Simulation summary

Within HSE03, a (001)-oriented InNbO4 surface (space group #13) (d_slab = 5.1 Å) is found to have an electron affinity of 4.0 eV. a (001)-oriented rutile SnO2 surface (d_slab = 4.8 Å) was studied in PBE0@PBE, where its electron affinity equals 5.3 eV. When SnO2 (rutile, P42/mnm) is measured, the electron affinity is 4.5 eV (approximate, from conduction band minimum versus vacuum). a (110)-oriented zinc-blende HgTe surface (d_slab = 7.1 Å) was studied in optB88-vdW, where its electron affinity equals 4.1 eV. As measured, HgTe (F-43m) has an electron affinity of 5.5 eV. a (001)-oriented rock-salt CsCl surface (d_slab = 3.4 Å) was studied in GGA-PBEsol, where its electron affinity equals 1.2 eV. Within GGA-PBE, a (100)-oriented CsLiTeO4 surface (space group #82) (d_slab = 9.1 Å) is found to have an electron affinity of 4.1 eV. a (010)-oriented Ta2O5 surface (space group #65) (d_slab = 6.5 Å) was studied in GGA-PBEsol, where its electron affinity equals 3.8 eV. Experiment gives Ta2O5 (phase not stated) an electron affinity of 3.3 eV. Within GGA-PBE, a (0001)-oriented hexagonal Na3Sb surface (d_slab = 4.7 Å) is found to have an electron affinity of 2.2 eV. In the lab, Na3Sb (P63/mmc) shows an electron affinity of 2.1 eV. An isolated sheet of SnPtS2Se2 (space group #6) (3 monolayers) was studied in HSE06 hybrid DFT (remark: doubtful), where its electron affinity equals 5.2 eV.